Calculated properties

- fluorinated m-HfO$_{2}$(001) with 7.6 bridging F/nm², surface Hf atom (bonded to 4 O and 2 F, and to Cl of the adsorbate; 1.0 Å below the adsorbate-free surface's top heavy atom) beside intact adsorbed SiMe3Cl, 0.95 nm⁻² coverage: r²SCAN+rVV10 (remark: one of several forms of this termination; the surface is metastable, as it has a lower form; at best metastable, as a reacted form is lower) minimum bond distance r$_{min}$(Hf–O) 1.93 angstrom, longest Hf-O bond distance 2.21 angstrom, minimum bond distance r$_{min}$(Hf–F) 2.10 angstrom, longest Hf-F bond distance 2.15 angstrom, substrate–adsorbate bond distance d(Hf–Cl) 2.81 angstrom
- boron nitride in F$\bar{4}$3m, No. 216, nitrogen recoil atom, one 32.6 eV recoil event along [0.75 0.4 1] in a 184-atom cell at 0 K, 4-fold coordinated by B, launched 54° from the vector to a bonded neighbour, initial line of flight passing 0.9 Å from the N atom 2.4 Å ahead: PBEsol on r²SCAN geometries (remark: not checked against measurements) E$_{stored}$ (relaxed defect configuration) 13.97 eV
- amorphous Si2N2O with 1.7 NH2, 3.4 OH and 3.4 NH per nm², etch step (*NH)(*O)Si(OH)2 + H2O(g) → (*O)Si(OH)3 + *NH2 (H2O breaking the Si-N back bond, with a neighbouring group of the surface as the proton's relay; once the site has reacted with 1 H2O), at the Si that starts bonded to O at 1.62, O at 1.63, O at 1.66 and N at 1.71 Å, whose 1.71 Å bond breaks, 1.18 nm² cell: transition-state theory on HSE06-D3(BJ)//r²SCAN+rVV10 (remark: r2SCAN+rVV10 missed its lab check on barriers; its edge-sharing tetrahedra may be unusually reactive; one patch of a glass that a learned potential made; one site of one small amorphous model; the surface is metastable, as it has a lower form) decadic logarithm of the barrier-crossing frequency per vacant site in s⁻¹ from the gas at 1 Torr and 250 °C -14.7, decadic logarithm of the barrier-crossing frequency per vacant site in s⁻¹ from the gas at 1 Torr and 600 °C -8.0, log10 of the elementary-step rate constant in s⁻¹ from the adsorbed state at T = 25 °C -28.0, log10 of the elementary-step rate constant in s⁻¹ from the adsorbed state at T = 250 °C -10.8, log10 of the elementary-step rate constant in s⁻¹ from the adsorbed state at T = 600 °C -1.7
- Ge(110), with one F on each top Ge atom, etch step (*Ge)(*GeF)GeF2 + HF(g) → (*Ge)GeF3 + *GeHF (HF breaking the Ge-Ge chain bond; once the site has reacted with 1 F2), 1.36 nm² cell: transition-state theory on r²SCAN+rVV10 (remark: this method missed its lab check on barriers) decadic logarithm of the barrier-crossing frequency per vacant site in s⁻¹ from the gas at 1 Torr and 25 °C -12.5, decadic logarithm of the barrier-crossing frequency per vacant site in s⁻¹ from the gas at 1 Torr and 250 °C -5.7, decadic logarithm of the barrier-crossing frequency per vacant site in s⁻¹ from the gas at 1 Torr and 600 °C -2.0, log10 of the elementary-step rate constant in s⁻¹ from the adsorbed state at T = 25 °C -9.9, log10 of the elementary-step rate constant in s⁻¹ from the adsorbed state at T = 250 °C -0.1, log10 of the elementary-step rate constant in s⁻¹ from the adsorbed state at T = 600 °C 5.1
- amorphous 1:3:6 indium-gallium-zinc oxide, Zn atom (bonded to 4 O; 2.54 Å from the defect) at interstitial H (charge -1; as a hydroxyl; nearest metals Ga at 2.5 Å, Zn at 2.5 Å, In at 3.0 Å, In at 3.0 Å and Ga at 3.0 Å): r²SCAN (remark: such values missed their lab check; a learned potential made the glass; it may ionize in a larger cell; metals trap two of the electrons, and in HSE06 such forms are almost never as stable as charge +1) ⁶⁷Zn quadrupole coupling C_Q (eQV_zz/h) -22.9 MHz, asymmetry parameter η of the electric field gradient tensor 0.69
- OH-terminated amorphous SiO$_{2}$ (4.1 OH nm⁻²), etch step (*O)SiCl3 + HCl(g) → *OH + SiCl4(g) (HCl breaking the last Si-O back bond; once the site has reacted with 2 HCl), Si site with initial bond lengths Si-O 1.61 Å and Si-Cl 2.01, 2.03, 2.04 Å, breaking the 1.61 Å bond, 1.45 nm² cell: r²SCAN+rVV10 (remark: not checked against measurements; one patch of a glass that a learned potential made; one site of one small amorphous model; the surface is metastable, as it has a lower form) pre-reaction adsorption energy (negative = favorable) -0.33 eV, ΔE$_{rxn}$ with reactants and products at infinite separation 0.25 eV
- additional tin atom in the amorphous Cu$_{50}$Zr$_{50}$ matrix, seeded in the largest open-volume sites and relaxed, site-averaged: PBEsol on r²SCAN geometries (remark: not checked against measurements; a learned potential made the glass; other atoms move most in some hops) solution energy at the saddle point of the lowest-barrier hop, relative to bulk Sn 0.65 eV
- monoclinic gallium sesquioxide, molybdenum dopant on a gallium site (MoGa), Ga site, CN = 4 (O), d$_{avg}$ = 1.84 Å, M = 0 μB (q = +3), 1 μB (q = +2), metastable at q = +2: HISS (remark: the host also self-traps holes; such barriers missed their lab check, and real ones can be far lower) ΔE$_{b}$ for hole capture, q = +2 (classical, from potential energy curves along the configuration coordinate) 0.12 eV, Marcus activation energy for hole capture by the defect in charge state +2 0.10 eV
- amorphous In-Zn oxide (In:Zn = 5:1), O atom (bonded to 3 In and 1 Zn; 2.63 Å from the defect) at an O vacancy with one H 3.4 Å away (charge -1; as H on metal; the missing O was bonded to 3 In and 1 Zn; the metals nearest to the vacant site are In at 1.7 Å, In at 2.0 Å, In at 2.4 Å, In at 2.5 Å and Zn at 3.7 Å): r²SCAN (remark: not checked against measurements; a learned potential made the glass; the structure isn't a minimum in HSE06; it may ionize in a larger cell; metals trap two of the electrons, and in HSE06 such forms are almost never as stable as charge +1; without the cell's charged background, about 0.2 eV higher per unit of positive charge; with the core hole its sign may differ) O 1s BE shift (initial state only) vs. mean O BE of the defect-free film 0.28 eV, initial-state oxygen 1s core-electron binding energy minus that of the same atom without the defect 0.13 eV
- N-doped Si$_{3}$Ge (P-4m2, 3.12% of Ge sites substituted, 3.8×10²⁰ cm⁻³), ordered alloy, periodic neutral dopants, undoped r2SCAN lattice parameters, site sym. m, w/o SOC: r²SCAN (remark: not checked against measurements; another form is close in energy, and other methods may prefer it) energy of the conduction valley at 0.33 of the way from Γ to Z relative to the band edge in the undoped host 0.189 eV
- platinum in Fm$\bar{3}$m, No. 225, vacancy-trapped sulfur, S coordinated by 8 Pt, vacancy formation energy included, S referenced to gas-phase S$_{2}$: r²SCAN+rVV10 on rescaled r²SCAN geometries (remark: not checked against measurements; run without spin, though r2SCAN would give the crystal moments) heat of solution without zero-point correction 0.41 eV, ZPE-corrected solution energy (ZPE from r2SCAN) 0.43 eV
- the reaction H2O* → OH* + H* on Mo(321) precovered with 2.4 (Cp) per nm², 1.67 nm² cell: harmonic transition-state theory on rev-vdW-DF2 (remark: this method missed its lab check on clean surfaces' barriers; the layer has a lower arrangement that the search missed; any barrier to entering the layer is left out) log₁₀ of the reaction probability per gas-surface collision at 300 °C, without blocking by the layer -0.1
- single Cl adatom on clean Si(100)-p(2×2) with buckled dimers: transition-state theory on rev-vdW-DF2 with r²SCAN+rVV10's prefactor (remark: the same calculation in r2SCAN+rVV10 missed its lab check on barriers; the search for paths was incomplete) hop frequency per pathway in the easiest direction at 25 °C 7e-07 s⁻¹, hop frequency per pathway in the easiest direction at 100 °C 0.0040 s⁻¹, hop frequency per pathway in the easiest direction at 250 °C 77 s⁻¹, hop frequency per pathway in the easiest direction at 400 °C 18000 s⁻¹
- anatase TiO$_{2}$(001) with 1.6 O nm⁻² substituted by S, starting from the clean surface, 1.28 nm² surface cell: r²SCAN+rVV10 (remark: the starting surface has a lower form) vacuum level shift relative to the unmodified surface, referenced to the electrostatic potential deep in the slab 0.68 eV
- indium monophosphide, pair made of a carbon dopant on a phosphorus site and antisite phosphorus on the indium sublattice (CP–PIn), charge 0, spin 1/2, about Cs symmetry, nucleus: In with 1 C at 2.32 Å and 3 P at 2.58 to 2.61 Å, 5.98 Å from the atom with the most spin: PBEsol on HSE06 geometries (remark: the isotropic part lacks core polarization) isotropic part of the ¹¹⁵In hyperfine interaction 314 MHz, b(¹¹⁵In) (A∥ = a + 2b) 7.32 MHz
- the reaction SiHCl3* → SiCl3* + H* on Si-terminated TaSi2(10-12) precovered with 7.9 CH3O per nm², 1.53 nm² cell: harmonic transition-state theory on optB88-vdW//rev-vdW-DF2 (remark: the same calculation in rev-vdW-DF2 missed its lab check on clean surfaces' barriers; the surface itself rearranges; the layer rearranges into a lower form than its reference; an adsorbed state may be short-lived; the layer has a lower arrangement that the search missed; counts from the reactant's rearranged layer; the search may have missed a lower arrangement of the layer; may include a further rebuilding of the surface; the barrier may be too low, as DFT didn't follow the whole path; may be too fast, as any rise to the separated fragments isn't counted) log₁₀ of the forward rate constant k$_{f}$ (s⁻¹) at 200 °C 8.1, log₁₀ of the forward rate constant k$_{f}$ (s⁻¹) at 300 °C 9.0, log₁₀ of the forward rate constant k$_{f}$ (s⁻¹) at 400 °C 9.6
- a free-standing (001) film of 2 cation layers cut from polar orthorhombic (Pca21) ZrO2, polar axis c, with 2 H2O taken up on each face per 27 Å² cell: r²SCAN+rVV10 (remark: not checked against measurements) bulk energy of the parent phase with respect to monoclinic P21/c bulk 34.8 meV per cation
- reaction Ni(CH2CHCH2)(Cp)* + H* → Ni(CH2CHCH2)* + CpH* on Si-terminated NiSi2(111) precovered with 5.2 H per nm², surface cell area 1.15 nm²: harmonic transition-state theory on rev-vdW-DF2 (remark: this method missed its lab check on clean surfaces' barriers; the barrier may be too high, as the path starts above the reactants' lowest state; the barrier may be too low, as DFT didn't follow the whole path; a lower path may have been missed; DFT didn't follow the whole path; may be too fast, as any rise to the separated fragments isn't counted) log10 of the forward rate constant in site⁻¹ s⁻¹ at 200 °C and unit coverages 2.2, log10 of the forward rate constant in site⁻¹ s⁻¹ at 300 °C and unit coverages 4.2, log10 of the forward rate constant in site⁻¹ s⁻¹ at 400 °C and unit coverages 5.6
- C in Fd-3m, Se on C's site, net spin 1 μB at charge -1 and 0 μB at charge -2, in a metastable form at charge -1: r²SCAN (remark: such values missed their lab check) E$_{rel}$ (q = -1, from the q = -2 geometry) 0.54 eV, Huang–Rhys factor in charge state -1, starting from the geometry of charge state -2 11, accepting-mode phonon energy ħΩ for charge state -1, along the -1/-2 configuration coordinate 50 meV, E$_{rel}$ (q = -2, from the q = -1 geometry) 0.63 eV, Huang–Rhys factor in charge state -2, starting from the geometry of charge state -1 12, accepting-mode phonon energy ħΩ for charge state -2, along the -1/-2 configuration coordinate 53 meV
- cobalt metal in Fm$\bar{3}$m, No. 225, substitutional ruthenium (RuCo), supercell with 108 lattice sites: r²SCAN Ru Bader charge -0.33 e, shortest ruthenium-cobalt distance 2.53 angstrom, Ru off-site displacement 0.00 angstrom, Ru coordination number (CN) 12, defect relaxation volume 4.7 Å^3, isotropic part of the elastic dipole tensor 6.1 eV
- magnesium aluminium oxide spinel in Fd$\bar{3}$m, No. 227, lead dopant on an aluminum site (PbAl): r²SCAN with HSE06 band edges (remark: a charge may not be stable; this method missed its lab check on levels) zero-phonon line energy E$_{ZPL}$ for capture of a hole by the defect with charge 0 3.97 eV, relaxation energy E$_{rel}$ (hole capture, initial charge 0) 1.42 eV, avg. phonon energy (h⁺ capture at q = 0) 68 meV, lower limit of the Huang-Rhys parameter for hole capture at q = 0 20.8, classical barrier height E$_{b}$ for nonradiative h⁺ capture at q = 0 1.15 eV, PL FWHM (300 K, hole capture, initial charge 0) 0.79 eV
- the reaction CH3CHCHC(CH3)O* → CH3CCHC(CH3)O* + H* on Al-terminated Ni2Al3(10-11): harmonic transition-state theory on r²SCAN+rVV10//rev-vdW-DF2 (remark: the same calculation in rev-vdW-DF2 missed its lab check on barriers) log₁₀ of the forward rate constant k$_{f}$ (s⁻¹) at 200 °C -2.7, log₁₀ of the forward rate constant k$_{f}$ (s⁻¹) at 300 °C 0.0, log₁₀ of the forward rate constant k$_{f}$ (s⁻¹) at 400 °C 1.9, log10 of the site-normalized backward rate constant in s⁻¹ at unit coverages, 300 °C 2.3, common logarithm of the reaction probability per molecule striking the surface from the gas at 300 °C 0.0
- the aqueous oxidation of the Si-H bond of Si(SiH3)2(OH)-H (a cluster model of silicon) by H2O2, 3 further explicit waters, etchant at 1 mol/L, multistep oxidation: PBE0-D3(BJ)/SMD//B3LYP-D4 (remark: this method missed its lab check) relative Gibbs energy of the intermediate adduct (25 °C, separated reactants taken as zero) 71.9 kJ mol⁻¹, ΔG(TS2) vs. separated reactants (O–H formation, Si–H and O–O scission, H transfer, 25 °C) 107.7 kJ mol⁻¹
- wurtzite AlN with Nd on 4.17% of the cation sites, stress-free, one quasi-random Al46Nd2N48 cell, lowest unconstrained path found for polarization reversal in 48 formula units: r²SCAN+rVV10 (remark: not checked against measurements) ferroelectric switching barrier 81.7 meV per formula unit
- gaseous SnH2(NH2), name: amidodihydridotin: binary-encounter-Bethe (BEB) theory on G0W0 levels//ωB97X-D3(BJ) (remark: not checked against measurements) electron-impact ionisation rate coefficient for Maxwellian electrons at kT = 2 eV 4.9e-16 m³/s, electron-impact ionisation rate coefficient for Maxwellian electrons at kT = 3 eV 3.1e-15 m³/s, electron-impact ionisation rate coefficient for Maxwellian electrons at kT = 5 eV 1.6e-14 m³/s, electron-impact ionisation rate coefficient for Maxwellian electrons at kT = 10 eV 7e-14 m³/s
- Si–Si bond rupture on H₂O attack in aqueous medium (silicon represented by the cluster Si(OH)$_{3}$–Si(SiH$_{3}$)$_{3}$), 3 additional explicit water molecules, pure water, associative mechanism: LC-ωPBE-D3(BJ)/SMD//B3LYP-D4 (remark: this method missed its lab check; the change with temperature is unreliable) log10 of the reaction rate per bond in 1/s from the Eyring equation for pure water at 80 °C -0.7, log10 of the reaction rate per bond in 1/s from the Eyring equation for pure water at 160 °C 0.3
- a-InGaZnO$_{4}$ (low density, 5.24 g/cc), O atom (neighbours Zn at 1.89 Å (which has 3 O), In at 2.11 Å (5 O), In at 2.17 Å (5 O); 2.7 Å from the defect) at an O vacancy (charge 0; the missing O was bonded to 2 Ga and 1 Zn; nearest metals Ga at 1.4 Å, Ga at 1.6 Å, Zn at 2.2 Å, Ga at 3.3 Å and In at 3.3 Å), broadening of 1 eV, energy axis shifted so the ZnO peak matches experiment: r²SCAN with half a core hole (remark: not checked against measurements; a learned potential made the glass) σ$_{peak}$ (O K-edge absorption, 1st of 3 peaks) 1.30 Mb, σ$_{abs}$ at O K-edge peak 2 of 3 0.79 Mb, maximum cross-section of the 3rd of 3 peaks in the O K-edge absorption spectrum 0.43 Mb
- Al$_{7}$BN$_{8}$ in Cm, No. 8, molybdenum at an interstitial site (Mo$_\text{i}$), ordered compound, μ$_{i}$ set to the pure elements: HSE (remark: a lower state may be missing; an unsure finite-size correction; a hybrid suits this metal reservoir poorly; not checked against measurements) formation energy at the VBM for charge state +5 -2.95 eV
- substitutional Ag on the Nb site in amorphous Ni$_{60}$Nb$_{40}$, arithmetic mean over sites: r²SCAN (remark: a learned potential made the glass) q$_{Bader}$(Ag) -0.42 e, Ag Bader volume 17.1 Å^3, on-site magnetic moment of Ag 0 Bohr magnetons, first-neighbour distance of the Ag atom 2.64 angstrom
- one additional He atom incorporated in an amorphous W$_{2}$N matrix, one supercell, rate-limiting saddle of the lowest-barrier percolating path, W at 1.74 Å and N at 1.86 and 1.98 Å nearby, without ZPE: r²SCAN (remark: not checked against measurements; for H in metallic glasses such barriers are mostly above the measured ones; a learned potential made the glass) permeation barrier per He atom with respect to He gas 4.34 eV, diffusivity activation energy (E$_{a}$) 3.51 eV
- O3 adsorbed on Ru(10-15) precovered with 1.8 (EtCp) per nm², 1.69 nm² cell: optB88-vdW//rev-vdW-DF2 (remark: the same calculation in rev-vdW-DF2 missed its lab check on clean surfaces; includes a transfer of charge that depends on the cell, and is probably overstated; an adsorbed state may be short-lived; only a state on top of the layer, and a chemisorbed one may have been missed; it may split as it lands) adsorption energy E$_{ads}$ (negative = bound) -1.16 eV
- rhombohedral YOF in R-3m, As on O's site: DD-RSH-CAM (remark: a charge may not be stable; this method missed its lab check on levels) zero-phonon line energy E$_{ZPL}$ for capture of a hole by the defect with charge -1 4.55 eV, relaxation energy E$_{rel}$ (hole capture, initial charge -1) 0.98 eV, avg. phonon energy (h⁺ capture at q = -1) 53 meV, lower limit of the Huang-Rhys parameter for hole capture at q = -1 18.5, classical barrier height E$_{b}$ for nonradiative h⁺ capture at q = -1 3.25 eV, PL band maximum ħω_max for radiative capture of a VBM hole in charge state -1 3.57 eV